Calculated properties

At the RPBE-D3(0) on r²SCAN+rVV10 geometries level, one H2O molecule on free-standing monolayer h-BN with a triangular 16-atom hole (ten B and six N) whose 12 rim atoms are replaced by O (the relaxed defect's two sides differ, and one is called the upper) (remark: r2SCAN+rVV10 missed its lab check on the few such cases measured; partly strain, at r2SCAN+rVV10's lattice constant; only a gas that has settled in a well meets a barrier) shows a relative energy of the membrane-crossing TS (free gas + sheet = 0) of -0.275 eV.
According to r²SCAN+rVV10, a 3-atom Sb cluster on W(110), with half a layer of O in threefold hollows (2×1) (lowest form found, unreacted with the surface) (remark: this method missed its lab check; a much lower form may have been missed) has an E$_b$ = [n E$_{adatom}$/slab − E$_{cluster}$/slab − (n − 1) E$_{slab}$]/n of -0.06 eV, an adatom detachment energy (one atom, final state an isolated adatom) of -0.05 eV and an energy released per atom on forming the adsorbed cluster from free gas-phase atoms (positive if exothermic) of 3.38 eV.
At the level of a mean-field microkinetic model on RPBE//rev-vdW-DF2 (worse than guessing on published processes), Ru deposited on Ru(10$\bar{1}$5) by thermal ALD, precursor Ru(dmpd)2, first co-reactant O$_2$, second co-reactant H$_2$ (doses: 10 Pa for 2 s then 100 Pa for 10 s then 100 Pa for 10 s, with 5 s purges, dmpd: 2,4-dimethylpentadienyl) (remark: this model missed its lab check; every site acts as a step edge in the model; the precursor already loosens a ligand as it lands; the model has no sink for the precursor's carbon, so any that stays limits growth) shows a minimum ALD-window substrate temperature (50–400 °C scanned) of 125 °C.
At the HSE06 on r²SCAN geometries level, an O atom (bonded to 4 In; 3.68 Å from the defect) at interstitial H (charge +1; as a hydroxyl; nearest metals In at 2.8 Å, Zn at 2.8 Å, In at 2.9 Å, Ga at 3.4 Å and In at 3.7 Å) in amorphous oxide with a metal composition of In:Ga:Zn = 10:1:1 (remark: such values missed their lab check; a learned potential made the glass; includes a lasting rearrangement of the glass) shows an oxygen-17 quadrupolar coupling C_Q of -2.57 MHz.
According to r²SCAN+rVV10//rev-vdW-DF2, *RhO$_2$ → *RhO + *O over Rh(100) (remark: this method puts whole depositions too far uphill) has a ΔE$_{rxn}$ (species adsorbed separately) of 0.13 eV.
At the r2SCAN level, one extra Ge atom in niobium disilicide (NbSi$_2$) (P6$_2$22) (having taken the site of one Si, which it pushed off) shows an atomic magnetic moment of germanium of 0 μ_B, an Ω$_{rel}$ of 19.8 Å^3, a shortest Ge-Si interatomic distance of 2.48 angstrom and a shortest Ge-Nb interatomic distance of 2.61 angstrom.
According to r2SCAN, W impurity at the fcc-Cu Σ13(431)[$\bar{1}$11] STGB (one solute atom per 0.98 nm²) (remark: this method missed its lab check) has a segregation energy at the most stable site, relative to a substitutional site in bulk Cu (negative = favorable segregation) of -0.47 eV.
According to HSE06, B on Si's site next to interstitial H in HfSiO4 (I41/amd) (charge -1, spin 1/2, about C1 symmetry, nucleus: O with 1 Si at 1.65 Å and 2 Hf at 2.10 to 2.12 Å, 2.61 Å from the atom with the most spin) (remark: this charge is never the stable one) has a ¹⁷O principal hyperfine coupling constant (smallest in magnitude) of -57.3 MHz, an intermediate-magnitude principal value of the ¹⁷O hyperfine tensor of -57.6 MHz, a largest-magnitude principal value of the ¹⁷O hyperfine tensor of -81.8 MHz and a core contribution to the ¹⁷O Fermi contact term of 5.29 MHz.
According to RPBE on r²SCAN geometries, Ga solute in nickel disilicide (NiSi$_2$) (Fm$\bar{3}$m) (rich limits set by the pure elements or spontaneous vacancies, ignoring other compounds) (remark: the same calculation in r2SCAN missed its lab check; this route is in doubt) has a Ni-rich equilibrium activation enthalpy of diffusion via V_Si, with its most stable site as the zero of energy of 1.39 eV and an equilibrium activation energy Q for diffusion via Si vacancies in the Si-rich limit, measured from its lowest-energy site of 1.86 eV.
According to PBEsol, ZnO (wurtzite), Ca content 25% of cation sites ((0001) film at -2% biaxial strain, one quasi-random Zn36Ca12O48 cell, uniform polarization reversal through the layered hexagonal structure) (remark: not checked against measurements) has a switching barrier E$_b$ of 221.0 meV per formula unit, an energy difference between the reversed and initial states at fixed dopant positions of 5.1 meV per formula unit and a spontaneous polarisation along c, taken as half the switched charge of 82.0 μC/cm².
According to r2SCAN, an O atom (bonded to 1 In and 3 Zn; 1.90 Å from the defect) at interstitial H (charge +1; as a hydroxyl; nearest metals Zn at 2.4 Å, Zn at 2.5 Å, In at 2.6 Å, Zn at 2.6 Å and Zn at 3.0 Å) in amorphous InZnO_x (In/Zn = 2/1) (remark: such values missed their lab check; a learned potential made the glass) has an oxygen-17 quadrupolar coupling C_Q of 2.17 MHz and an electric-field-gradient (EFG) asymmetry η of 0.82.
At the r²SCAN+rVV10 level, initially bare Si0.5Ge0.5(100), with buckled dimers (p(2×2)), after adsorbing 4.9 H per nm² (1.23 nm² cell) (remark: from a provisional projection; one random arrangement of the alloy) shows an average ICOHP of the H-Si bonds for added H coordinated to 1 Si of -6.10 eV and a mean H-Si bond order (ICOBI) for added H bonded to 1 Si of 0.94.
At the DD-PBE0 on HSE06 geometries level, a hafnium-on-aluminum substitution paired with a carbon-on-nitrogen substitution in wurtzite aluminum nitride (charge +1, spin 1/2, about C3v symmetry, nucleus: Al with 4 N at 1.89 to 1.90 Å, 2.87 Å from the atom with the most spin) shows a ²⁷Al quadrupolar coupling constant of 1.77 MHz and an integrated spin magnetization in the atom's Voronoi volume of -0.001 electrons.
According to r2SCAN, O_i defect in amorphous In-Ga oxide, cation ratio In:Ga = 3:1 (at a site where it rests at charge 0 as a peroxide ion, with O bonded to In at 2.11 Å, In at 2.13 Å, and O bonded to In at 2.12 Å, Ga at 2.14 Å) (remark: a learned potential made the glass; not checked against measurements, and a related check on crystals missed; the RPA puts such levels lower in energy; one site in one model; includes a lasting rearrangement of the glass) has a transition level (0/2-) below E$_c$ of 0.71 eV.
At the LAK on r²SCAN geometries level, an O atom (bonded to 3 Ga; 3.56 Å from the defect) at an O vacancy (charge +2; the missing O was bonded to 1 In and 2 Ga; nearest metals Ga at 2.1 Å, Ga at 2.3 Å, In at 2.4 Å, Ga at 3.1 Å and Ga at 3.2 Å) in amorphous In-Ga oxide (In:Ga = 1:5) (remark: such values missed their lab check; a learned potential made the glass; includes a lasting rearrangement of the glass) shows an oxygen-17 quadrupolar coupling C_Q of 5.34 MHz.
At the r²SCAN+rVV10 level, a gain peak (mostly the O-H stretch of weakly hydrogen-bonded OH bonded to Si) in the infrared difference spectrum (after less before, reacting groups only, field normal to the surface, 20 cm-1 line width) of the step O-H* + Hf(NMe2)4 → O-Hf(NMe2)3* + HNMe2 on OH-terminated 4H-SiC(0001) (one OH per surface Si atom) (1.0 nm² cell) (remark: an idealized termination; the product may have lower forms) shows a vibrational frequency in the harmonic approximation of 3702 cm-1.
At the PBEsol level, Ti-doped polar orthorhombic ZrO$_2$ (Pca2₁) with Ti on 12.5% of cation sites (clamped to the polar phase's (111) plane at 0% biaxial strain, in its own lowest orientation, one quasi-random Zr28Ti4O64 cell) (remark: not checked against measurements) shows a shortest edge length of the pseudo-cubic unit cell of 4.999 angstrom, an intermediate axis length of the pseudocubic unit cell of 5.041 angstrom and a max(a$_{pc}$, b$_{pc}$, c$_{pc}$) of 5.247 angstrom.
At the HSE06 level, self-trapped holes (a peroxide at charge +2) in amorphous Ga-Zn oxide (Ga:Zn = 1:5) (Fermi level at the conduction band minimum, against the perfect film) (remark: a learned potential made the glass; not checked against measurements, and a related check on crystals missed) shows a σ of E$_f$ over sites at E$_F$ = VBM, q = +2 of 0.39 eV.
According to PBEsol ΔSCF on r²SCAN geometries, an O atom (bonded to 2 Al at 1.70 to 1.72 Å with an angle of 142°; 3.1 Å from the defect's centre; 2.7 Å into the amorphous Al2O3 from the electrode's outer plane) at Si on Mo's site (0.3 Å into the electrode from the electrode's outer plane) in a stack of Mo(110)/a-Al$_2$O$_3$/Mo(110) stack with 6.2 extra O atoms per nm² (remark: atoms' shifts narrowly missed their lab check; one small model of the interface; the stack has a lower, rebuilt form) has a defect-induced shift in the O 1s binding energy of the same atom of -0.69 eV, an initial-state O 1s binding energy shift relative to the same atom in the defect-free structure of -1.08 eV and a core-hole screening contribution to the O 1s shift with respect to the same atom in the absence of the defect of 0.39 eV.
According to r²SCAN-D4/SMD//B3LYP-D4, water attack facilitated by H$_2$SO$_4$(aq) on the SiN_x model cluster Si(OH)$_3$-NHSiH$_3$ with rupture of the Si–N bond (3 further explicit waters, etchant at 1 mol/L, its parts already together, associative path) (remark: this method missed its lab check) has a ΔG of the reactant complex vs. separated reactants (25 °C) of 4.0 kJ mol⁻¹.
According to harmonic transition-state theory on optB88-vdW//rev-vdW-DF2, the reaction Al(CH3CH(CH2)CH3)2(iPr-amd)* → Al(CH3CH(CH2)CH3)2* + iPr-amd* on Al/Cu-terminated η2-CuAl(001) (axes b < c < a) (iPr-amd: N,N'-diisopropylacetamidinate) (remark: the same calculation in rev-vdW-DF2 missed its lab check on barriers; no saddle, as the path falls straight to the products) has a lg(k$_{rev}$/s⁻¹) at 300 °C, site-normalised, unit coverages of 7.0 and a common logarithm of the reaction probability per molecule striking the surface from the gas at 300 °C of 0.0.
According to rev-vdW-DF2 on r²SCAN+rVV10 geometries, the reaction Ga-O + HCl → Ga-Cl + H-O of one molecule with one Ga-O bond in InGaZnO$_4$ glass (lowest found in a search over such bonds) (remark: the same calculation in r2SCAN+rVV10 missed its lab check on reaction energies; a learned potential made the glass; the search is unsure in glasses with a metal; includes a lasting rearrangement of the glass) has an overall reaction energy from the free gas molecule and guest-free glass to the product (negative if downhill) of -1.19 eV.
At the r2SCAN level, an O atom (bonded to 3 In; 3.91 Å from the defect) at an O vacancy holding one H (charge +1; as H on metal; the missing O was bonded to 3 In; nearest metals In at 2.1 Å, In at 2.2 Å, In at 2.3 Å, In at 3.1 Å and In at 3.2 Å) in In$_2$O$_3$ in the amorphous phase (remark: such values missed their lab check; a learned potential made the glass) shows an oxygen-17 quadrupolar coupling C_Q of 6.18 MHz and an electric-field-gradient (EFG) asymmetry η of 0.18.
According to r²SCAN molecular dynamics, the recoil ejection of HfCl from the surface of hydroxylated monoclinic HfO2(-111), with 2.3 terminal OH and 2.3 bridging OH per nm², then modified (added HCl: 0.8 per nm²) (kick along the outward normal to the group HfCl as a whole, which has 6 Hf-O bonds to the surface and whose Hf lies 2.41 Å below the highest atom, 1.31 nm² cell at 0 K, one trajectory after a recoil of 14.87 eV) (remark: may be off, as the trajectory didn't conserve energy well) has a ΔE$_{pot}$(t = 176.8 fs) of 10.86 eV, a ΔE$_{pot}$(t = 229.3 fs) of 11.63 eV, a ΔE$_{pot}$(t = 289.3 fs) of 11.48 eV and a ΔE$_{pot}$(t = 361.3 fs) of 11.45 eV.